Simulation summary

Calculations on the breaking of the Ti-O bond in a cluster model of TiO<sub>2</sub>, Ti(OH)<sub>3</sub>-OTi(OH)<sub>3</sub>, on reaction with F⁻ in the aqueous phase (3 further explicit waters, etchant at 1 mol/L, an alternative to the lowest path found, a path on which the metal first binds the new group) with LC-ωPBE-D3(BJ)/SMD//B3LYP-D4 (remark: this method missed its lab check; the metal has fewer neighbors than in many solids, so may react far more easily than its film; the metal may hold too few waters; ωB97M-V's barriers on metals are below measured ones; forms with a further bridge, which can be much lower, were left out) yield a Gibbs energy barrier at 25 °C (largest rise from the reactants or any minimum reached first) of 42.4 kJ/mol.
With LC-ωPBE-D3(BJ)/SMD//B3LYP-D4, we obtain for the aqueous cleavage of the Si-C bond of SiF3-CH3 (a cluster model of a low-k organosilicate) by HF (4 further explicit waters, etchant at 1 mol/L, associative path) (remark: this method missed its lab check) a Gibbs energy barrier at 25 °C (largest rise from the reactants or any minimum reached first) of 142.6 kJ/mol and a log10 of the Eyring rate per bond in s⁻¹ (25 °C, 1 mol/L of etchant) of -12.2.